Computed values

* BiSbIBr5, 2D sheet, +1.5% biaxial strain in its plane: PET-OMat-S (machine-learned potential) strain energy per atom 1.324 meV per atom, average in-plane stress (tensile positive) 0.236 N/m
* In5GaNAs5 in Cm, monoclinic, -1.5% uniaxial strain along [001]: PET-OMat-S (machine-learned potential) atomic volume 25.8 Å^3/atom
* TaNb3N4 in P-6m2, hexagonal: MACE-MPA-0 (machine-learned potential) Hill shear modulus 181.8 GPa, isotropic Young's modulus in the Voigt–Reuss–Hill (VRH) scheme 464.2 GPa, elastic constant C11 612.5 GPa, elastic constant C12 214.2 GPa, elastic constant C13 226.6 GPa, elastic constant C33 561.2 GPa
* Mg2AsI in R3m: hybrid DFT (HSE06) computed bandgap energy 1.41 eV
* K2TaNbO6 in Pm, monoclinic, -0.75% biaxial strain in the (001) plane: PET-MAD-S 1.6 (machine-learned potential) (remark: without LO-TO splitting) highest-frequency Γ mode without LO–TO splitting 783 cm-1
* Zn4ZrP2Bi2 in P4/mmm, tetragonal: LAK N(E) within ~0.2 eV of E_F 0.268 states/eV per atom
* K5AuAs2 in P63/mmc, +0.8% biaxial strain in the (10-10) plane: CHGNet 0.3.0 (machine-learned potential) strain energy per atom 0.296 meV per atom, average in-plane stress (σ_xx + σ_yy)/2 (tensile > 0) 0.174 GPa
* cubic PbTiO3 in Pm-3m, started as Pm-3m: WC computed E_g^dir 1.576 eV